Calculations on Sr2FeIr2 (Immm) with r2SCAN yield an unscreened plasma frequency of 2.88 eV, a root mean square (RMS) electron velocity on the Fermi surface of 3.84 ×10⁵ m/s, a figure of merit ρ_0λ of 26.3 ×10⁻¹⁶ Ω m², a minimum plasma frequency of 1.83 eV, a largest intraband plasma frequency of 3.68 eV and a best-axis ρλ of 16.3 ×10⁻¹⁶ Ω m².
With r2SCAN, we obtain for LaCu2Ga (R-3m) an unscreened plasma frequency of 4.81 eV, a root mean square (RMS) electron velocity on the Fermi surface of 5.12 ×10⁵ m/s, a figure of merit ρ_0λ of 12.4 ×10⁻¹⁶ Ω m², a minimum plasma frequency of 3.56 eV, a largest intraband plasma frequency of 5.33 eV and a best-axis ρλ of 10.9 ×10⁻¹⁶ Ω m².
With r2SCAN, we obtain for ScAmSe3 (Cmcm) an unscreened plasma frequency of 1.26 eV, a root mean square (RMS) electron velocity on the Fermi surface of 1.69 ×10⁵ m/s, a figure of merit ρ_0λ of 56.4 ×10⁻¹⁶ Ω m², a minimum plasma frequency of 1.09 eV, a largest intraband plasma frequency of 1.41 eV and a best-axis ρλ of 41.6 ×10⁻¹⁶ Ω m².
Calculations on TlAg2AsSe4 (I222) with r2SCAN+rVV10 yield an unscreened plasma frequency of 0.24 eV, a root mean square (RMS) electron velocity on the Fermi surface of 1.87 ×10⁵ m/s, a minimum plasma frequency of 0.22 eV and a largest intraband plasma frequency of 0.25 eV.
Calculations on TaIr (P2_1/m) with r2SCAN yield an unscreened plasma frequency of 5.38 eV, a root mean square (RMS) electron velocity on the Fermi surface of 5.62 ×10⁵ m/s, a figure of merit ρ_0λ of 10.1 ×10⁻¹⁶ Ω m², a minimum plasma frequency of 4.06 eV, a largest intraband plasma frequency of 6.53 eV and a best-axis ρλ of 6.40 ×10⁻¹⁶ Ω m².
With r2SCAN, we obtain for CaNiZn (P6_3/mmc) an unscreened plasma frequency of 5.35 eV, a root mean square (RMS) electron velocity on the Fermi surface of 6.78 ×10⁵ m/s, a figure of merit ρ_0λ of 12.0 ×10⁻¹⁶ Ω m², a minimum plasma frequency of 3.95 eV, a largest intraband plasma frequency of 5.93 eV and a best-axis ρλ of 9.87 ×10⁻¹⁶ Ω m².
Calculations on Fe5Co2 (I4/mmm) with r2SCAN yield an unscreened plasma frequency of 6.02 eV, a root mean square (RMS) electron velocity on the Fermi surface of 6.17 ×10⁵ m/s, a figure of merit ρ_0λ of 11.2 ×10⁻¹⁶ Ω m², a minimum plasma frequency of 5.95 eV, a largest intraband plasma frequency of 6.14 eV and a best-axis ρλ of 10.7 ×10⁻¹⁶ Ω m².
Calculations on Sc4FeCu3 (P4/mmm) with r2SCAN yield an unscreened plasma frequency of 4.03 eV, a root mean square (RMS) electron velocity on the Fermi surface of 3.58 ×10⁵ m/s, a figure of merit ρ_0λ of 11.9 ×10⁻¹⁶ Ω m², a minimum plasma frequency of 1.86 eV, a largest intraband plasma frequency of 4.76 eV and a best-axis ρλ of 8.78 ×10⁻¹⁶ Ω m².
Calculations on NiFeSe4 (C2/m) with r2SCAN+rVV10 yield an unscreened plasma frequency of 2.34 eV, a root mean square (RMS) electron velocity on the Fermi surface of 2.80 ×10⁵ m/s, a figure of merit ρ_0λ of 29.3 ×10⁻¹⁶ Ω m², a minimum plasma frequency of 1.38 eV, a largest intraband plasma frequency of 2.74 eV and a best-axis ρλ of 22.0 ×10⁻¹⁶ Ω m².
With r2SCAN, we obtain for Sr3Cu2O6 (I4/mmm) an unscreened plasma frequency of 1.45 eV, a root mean square (RMS) electron velocity on the Fermi surface of 2.54 ×10⁵ m/s, a figure of merit ρ_0λ of 61.3 ×10⁻¹⁶ Ω m², a minimum plasma frequency of 0.75 eV, a largest intraband plasma frequency of 1.70 eV and a best-axis ρλ of 46.0 ×10⁻¹⁶ Ω m².
With r2SCAN, we obtain for CaMnN2 (Pnma) an unscreened plasma frequency of 2.13 eV, a root mean square (RMS) electron velocity on the Fermi surface of 2.82 ×10⁵ m/s, a figure of merit ρ_0λ of 32.7 ×10⁻¹⁶ Ω m², a minimum plasma frequency of 0.49 eV, a largest intraband plasma frequency of 3.42 eV and a best-axis ρλ of 14.0 ×10⁻¹⁶ Ω m².
Calculations on Y3CS2 (C2/m) with r2SCAN yield an unscreened plasma frequency of 4.06 eV, a root mean square (RMS) electron velocity on the Fermi surface of 6.96 ×10⁵ m/s, a figure of merit ρ_0λ of 21.4 ×10⁻¹⁶ Ω m², a minimum plasma frequency of 3.49 eV, a largest intraband plasma frequency of 4.41 eV and a best-axis ρλ of 18.6 ×10⁻¹⁶ Ω m².